Computed values

Q: What does r2SCAN give for Y5SiSe4 (I4/m)?
A: The volume is 24.3 Å³ per atom.

Q: What does DD-r2SCANH give for cubic double perovskite strontium aluminum tantalate?
A: The onset of strong absorption (10 per μm) is 6.795 eV, the reflectance at 589 nm is 10.11 %, the refractive index at 589 nm is 1.932, the extinction coefficient at 589 nm is 0.000, the refractive index at 193 nm is 2.463 and the extinction coefficient at 193 nm is 0.023.

Q: What does r2SCAN give for CrIr₇ (Fm3̄m)?
A: The magnetic moment is 0.25 μB per atom.

Task: estimate the PBEsol result for Sc₈Si₄TeSe₃ (R3̄m).
Answer: elastic constant C44 65.94 GPa, Poisson's ratio (Hill average) 0.276, longitudinal speed of sound in a polycrystal 5.656 km/s, transverse speed of sound in a polycrystal 3.145 km/s and elastic Debye temperature 381.7 K